DFT results

slab model of the orthorhombic Pca21 HfO2 (100) surface (free-standing, 6 cation layers), polar axis c, 2×1 cell, bare by PBEsol on r²SCAN+rVV10 geometries (remark: not checked against measurements) => E_surf (mean of both faces) 1.63 J m⁻², relative energy ΔE referenced to monoclinic P21/c bulk 489.2 meV per cation, ΔE_bulk of the parent phase relative to the m-phase (P21/c) 60.0 meV per cation, absolute electrostatic potential energy difference between the vacuum regions on either side of the slab 0.00 eV
unsupported 6-cation-layer ZrO2 (100) slab cleaved from the monoclinic P21/c phase, with 1 × (3 O replaced by 2 N) on each face per 28 Å² cell by one-shot HSE06 on r²SCAN+rVV10 orbitals and geometries (remark: not checked against measurements) => E_surf (mean of both faces, relative to the crystal and free NH3 and H2O at 0 K) 4.24 J m⁻², excess energy over the bulk monoclinic (P21/c) polymorph and free NH3 and H2O molecules at 0 K 1220.7 meV per cation, reaction energy per 3 O replaced by 2 N in the bare film, consuming NH3 and releasing H2O (negative if favorable) 4.513 eV, shift in bulk-based ionization potential from the bare-slab value (averaged over both surfaces) -1.85 eV